With HSE, we obtain for nitrogen incorporated on the boron sublattice in alpha-molybdenum diboride (on 1 of 16 sublattice sites) a substitution energy E_sub of 2.1 eV.
Calculations on a neutral tungsten-on-molybdenum antisite defect in W₂MoGe₂Si₄ [I4mm] (36-atom supercell, referenced to the pure elements) with optB88-vdW (remark: doubtful: it includes the strain energy of another functional's geometry) yield an E_form of 0.6 eV.
Calculations on a (100) thin film of LaIrAl₃ (roughly 9 Å in thickness, outermost Al sites occupied by Ga) with HSE yield a computed energy gap of 0.0 eV.
With GGA-PBEsol, we obtain for tin incorporated on the yttrium sublattice in ThSi2-type yttrium disilicide (on 1 of 10 sublattice sites) a near-Fermi-level density of states (DOS, window half-width ≈ 0.4 eV) of 0.432 states/eV per atom.
With GGA-PBEsol, we obtain for CoAsO4 [Imma] a Hill-averaged shear modulus G_H of 84.71 GPa, an E_Hill of 208.3 GPa, a Hill-averaged Poisson ratio of 0.230, a speed of sound (longitudinal, polycrystalline) of 6.798 km s⁻¹ and a S-wave velocity of the polycrystalline material of 4.028 km s⁻¹.
Calculations on a (001) thin film of WMoIrAg (thickness: approx. 10 Å, indexing: ordered cell, substitution: Ta for outermost Mo) with TM yield a computed energy gap of 0.0 eV.
Calculations on InAl3As2Sb2 [Cm] with PET-OMat-S (machine-learned potential) yield a volume per atom of 28 Å^3/atom.
With HSE, we obtain for Al substituting for Ga (site 2 of 3) in La2NiGa8 [Cmmm] (1 in 24) (remark: doubtful: it includes the strain energy of another functional's geometry) a substitution energy E_sub of 0.2 eV.
With GGA-PBEsol, we obtain for molybdenum incorporated on the niobium sublattice in WC-type niobium(III) nitride (on 1 of 18 sublattice sites) a substitution energy E_sub of 1.3 eV.
Calculations on molybdenum incorporated on the scandium sublattice in NiAs-type scandium monotelluride (on 1 of 24 sublattice sites) with LDA yield a near-Fermi-level density of states (DOS, window half-width ≈ 0.4 eV) of 0.857 states/eV per atom.
With r²SCAN, we obtain for the (100) Ti₂Pt surface [I4/mmm] (slab thickness = 6.3 Å) a surface energy per unit area of 2.3 J/m2.
Calculations on the (001) Ti₆C₂O surface [P4₂/mnm] (slab thickness = 13.7 Å) with HSEsol (remark: doubtful: it includes the strain energy of another functional's geometry) yield a surface energy per unit area of 3.5 J/m2.